First-principles data

DFT-r2SCAN gives a (11-20)-oriented surface of ordered Ge0.75Si0.25 (space group R3m) (7.9 Å thick hydrogen-passivated film) a distance between the slab's top and bottom atomic planes, not counting H of 5.952 Å and a d_min (non-H atoms only) of 2.384 Å.
DFT-PBEsol gives the (11-20) surface of SnGe3 (space group R3m) (6.3 Å film, hydrogen-capped) a distance between the slab's top and bottom atomic planes, not counting H of 4.272 Å and a d_min (non-H atoms only) of 2.445 Å.
DFT-PBEsol predicts that a (11-20)-oriented surface of SnSi2Ge3 (space group P3m1) (8.1 Å thick hydrogen-passivated film) has a distance between the slab's top and bottom atomic planes, not counting H of 6.447 Å and a d_min (non-H atoms only) of 2.385 Å.
DFT-r2SCAN gives a (11-20)-oriented surface of ordered Si0.5Ge0.5 (space group P-6m2) (9.8 Å thick hydrogen-passivated film) a distance between the slab's top and bottom atomic planes, not counting H of 7.772 Å and a d_min (non-H atoms only) of 2.354 Å.
DFT-PBEsol gives the (111) surface of diamond-cubic Ge (space group Fd-3m) (9.8 Å film, hydrogen-capped) a distance between the slab's top and bottom atomic planes, not counting H of 7.280 Å and a d_min (non-H atoms only) of 2.449 Å.
DFT-r2SCAN predicts that a (100)-oriented surface of tin silicide (SnSi2) (space group I-4m2) (6.1 Å thick hydrogen-passivated film) has a distance between the slab's top and bottom atomic planes, not counting H of 4.176 Å and a d_min (non-H atoms only) of 2.342 Å.
DFT-PBEsol predicts that a (111)-oriented surface of silicon (Si) (6.3 Å thick hydrogen-passivated film) has a distance between the slab's top and bottom atomic planes, not counting H of 3.864 Å and a d_min (non-H atoms only) of 2.344 Å.
DFT (LDA) predicts that a (110)-oriented surface of α-tin (space group Fd-3m) (9.5 Å thick hydrogen-passivated film) has a distance between the slab's top and bottom atomic planes, not counting H of 6.751 Å and a d_min (non-H atoms only) of 2.778 Å.